Simulation summary

Crystal, Symmetry, Theory, Remark, Result
Sr5Sn3, "I4/mcm, No. 140", r2SCAN + spin-orbit coupling, "The undoped crystal's own electrons and holes change the coefficient by 10 μV/K or more up to 10²¹ per cm³ at 300 K, up to 10²¹ at 600 K and up to 10²¹ at 900 K, and the second set's often at heavier doping and lower temperature too. Those values, of which some even have their sign reversed, hang on the overlap, and on giving electrons and holes the same relaxation time. r2SCAN can close a real gap. HSE06 gives these bands no gap", intrinsic thermopower at 300 K with a scattering rate proportional to the density of states -65 μV K⁻¹; intrinsic thermopower at 600 K with a scattering rate proportional to the density of states -71 μV K⁻¹; intrinsic thermopower at 900 K with a scattering rate proportional to the density of states -84 μV K⁻¹
BaZnSi, P63/mmc, HSE06 + spin-orbit coupling, -, intrinsic thermopower at 300 K with a scattering rate proportional to the density of states 9 μV K⁻¹; intrinsic thermopower at 600 K with a scattering rate proportional to the density of states 12 μV K⁻¹; intrinsic thermopower at 900 K with a scattering rate proportional to the density of states 12 μV K⁻¹
rhombohedral Sb2Se3, "R-3m, No. 166", HSE06 + spin-orbit coupling, -, intrinsic thermopower at 300 K with a scattering rate proportional to the density of states -163 μV K⁻¹; intrinsic thermopower at 600 K with a scattering rate proportional to the density of states -112 μV K⁻¹; intrinsic thermopower at 900 K with a scattering rate proportional to the density of states -95 μV K⁻¹
Ag2SiTe3, "Cmc21, No. 36", r2SCAN + spin-orbit coupling, "The undoped crystal's own electrons and holes change the coefficient by 10 μV/K or more up to 10¹⁹ per cm³ at 900 K, and the second set's often at heavier doping and lower temperature too. Those values hang on the gap, and on giving electrons and holes the same relaxation time. r2SCAN usually makes a gap too narrow. HSE06 gives these bands a gap of 1.12 eV", intrinsic thermopower at 600 K with a scattering rate proportional to the density of states -341 μV K⁻¹; intrinsic thermopower at 900 K with a scattering rate proportional to the density of states -130 μV K⁻¹
TaCl4, C2/m, r2SCAN + spin-orbit coupling, "The undoped crystal's own electrons and holes change the coefficient by 10 μV/K or more up to 10¹⁹ per cm³ at 900 K, and the second set's often at heavier doping and lower temperature too. Those values, of which some even have their sign reversed, hang on the gap, and on giving electrons and holes the same relaxation time. r2SCAN usually makes a gap too narrow. HSE06 gives these bands a gap of 2.09 eV; The holes are so heavy that they may hop rather than move in bands, which the calculation assumes", intrinsic thermopower at 900 K with a scattering rate proportional to the density of states -793 μV K⁻¹
TbH3, "P-3c1, No. 165", HSE06, -, intrinsic thermopower at 300 K with a scattering rate proportional to the density of states 154 μV K⁻¹; intrinsic thermopower at 600 K with a scattering rate proportional to the density of states 95 μV K⁻¹; intrinsic thermopower at 900 K with a scattering rate proportional to the density of states 74 μV K⁻¹
InGaN2, "I-42d, No. 122", HSE06 + spin-orbit coupling, -, intrinsic thermopower at 900 K with a scattering rate proportional to the density of states -803 μV K⁻¹
Ag3TaTe2Se2, "Cmm2, No. 35", r2SCAN + spin-orbit coupling, -, intrinsic thermopower at 900 K with a scattering rate proportional to the density of states 736 μV K⁻¹
Sc3IrC4, "Immm, No. 71", r2SCAN + spin-orbit coupling, "The undoped crystal's own electrons and holes change the coefficient by 10 μV/K or more up to 10²¹ per cm³ at 300 K, up to 10²¹ at 600 K and up to 10²¹ at 900 K, and the second set's often at heavier doping and lower temperature too. Those values hang on the overlap, and on giving electrons and holes the same relaxation time. r2SCAN can close a real gap", intrinsic thermopower at 300 K with a scattering rate proportional to the density of states 18 μV K⁻¹; intrinsic thermopower at 600 K with a scattering rate proportional to the density of states 28 μV K⁻¹; intrinsic thermopower at 900 K with a scattering rate proportional to the density of states 32 μV K⁻¹
rock-salt PrP, -, HSE06, -, intrinsic thermopower at 300 K with a scattering rate proportional to the density of states -4 μV K⁻¹; intrinsic thermopower at 600 K with a scattering rate proportional to the density of states -10 μV K⁻¹; intrinsic thermopower at 900 K with a scattering rate proportional to the density of states -16 μV K⁻¹
D023 HfAl3, I4/mmm, r2SCAN + spin-orbit coupling, "The undoped crystal's own electrons and holes change the coefficient by 10 μV/K or more up to 10²¹ per cm³ at 300 K, up to 10²¹ at 600 K and up to 10²¹ at 900 K, and the second set's often at heavier doping and lower temperature too. Those values, of which some even have their sign reversed, hang on the overlap, and on giving electrons and holes the same relaxation time", intrinsic thermopower at 300 K with a scattering rate proportional to the density of states 9 μV K⁻¹; intrinsic thermopower at 600 K with a scattering rate proportional to the density of states 12 μV K⁻¹; intrinsic thermopower at 900 K with a scattering rate proportional to the density of states 14 μV K⁻¹
Ag2BiScSe4, P2/m, r2SCAN + spin-orbit coupling, "The undoped crystal's own electrons and holes change the coefficient by 10 μV/K or more up to 10¹⁸ per cm³ at 600 K and up to 10¹⁹ at 900 K, and the second set's often at heavier doping and lower temperature too. Those values hang on the gap, and on giving electrons and holes the same relaxation time. r2SCAN usually makes a gap too narrow. HSE06 gives these bands a gap of 0.70 eV", intrinsic thermopower at 300 K with a scattering rate proportional to the density of states 227 μV K⁻¹; intrinsic thermopower at 600 K with a scattering rate proportional to the density of states 268 μV K⁻¹; intrinsic thermopower at 900 K with a scattering rate proportional to the density of states 208 μV K⁻¹
BaYCuSe3, "Cmcm, No. 63", HSE06 + spin-orbit coupling, -, intrinsic thermopower at 900 K with a scattering rate proportional to the density of states -559 μV K⁻¹
CaCuScTe2Se, Cmcm, r2SCAN + spin-orbit coupling, "The undoped crystal's own electrons and holes change the coefficient by 10 μV/K or more up to 10¹⁸ per cm³ at 600 K and up to 10¹⁹ at 900 K, and the second set's often at heavier doping and lower temperature too. Those values hang on the gap, and on giving electrons and holes the same relaxation time. r2SCAN usually makes a gap too narrow. HSE06 gives these bands a gap of 0.84 eV", intrinsic thermopower at 300 K with a scattering rate proportional to the density of states 422 μV K⁻¹; intrinsic thermopower at 600 K with a scattering rate proportional to the density of states 168 μV K⁻¹; intrinsic thermopower at 900 K with a scattering rate proportional to the density of states 96 μV K⁻¹
ZnSnAs2, P-4m2, HSE06 + spin-orbit coupling, -, intrinsic thermopower at 300 K with a scattering rate proportional to the density of states -708 μV K⁻¹; intrinsic thermopower at 600 K with a scattering rate proportional to the density of states -355 μV K⁻¹; intrinsic thermopower at 900 K with a scattering rate proportional to the density of states -240 μV K⁻¹
defect chalcopyrite ZnGa2Te4, I-4, r2SCAN + spin-orbit coupling, -, intrinsic thermopower at 600 K with a scattering rate proportional to the density of states -174 μV K⁻¹; intrinsic thermopower at 900 K with a scattering rate proportional to the density of states -94 μV K⁻¹